First-principles data

Formula; Symmetry; System; Theory; Remark; ²⁹Si HFC A_xx (principal value of smallest magnitude) [MHz]; Intermediate-magnitude principal value of the ²⁹Si hyperfine tensor [MHz]; Largest-magnitude principal component of A(²⁹Si) [MHz]
Si; -; nearest-neighbor S_Si–Au_Si pair, charge 0, spin 1/2, about Cs symmetry, nucleus: Si with 4 Si at 2.36 to 2.37 Å, 5.91 Å from the atom with the most spin, mean of 2 alike; HSE; the isotropic part lacks core polarization; -27.3; -28.2; -41.1
4H-CSi; -; complex formed by vanadium at the Si position and Mg at the Si position, 4H polytype, charge +1, spin 1, on the hexagonal site of Si and the quasi-cubic site of Si, about Cs symmetry, nucleus: Si with 4 C at 1.84 to 1.88 Å, 1.84 Å from the atom with the most spin, mean of 2 alike; HSE; the isotropic part lacks core polarization; 13.8; 14.0; 14.6
AsGa; -; nearest-neighbor V_As–Si_Ga pair, charge +1, spin 1/2, about Cs symmetry, nucleus: Si with 3 As at 2.39 Å, part of the defect and with the most spin; HSE; "this charge is never the stable one; the isotropic part lacks core polarization"; -500; -500; -632
wurtzite GaN; P63mc; Mn on Ga's site next to Si on Ga's site, charge 0, spin 5/2, about Cs symmetry, nucleus: Si with 4 N at 1.74 to 1.79 Å, part of the defect, 3.18 Å from the atom with the most spin; HSE; the isotropic part lacks core polarization; -2.08; -2.34; -3.69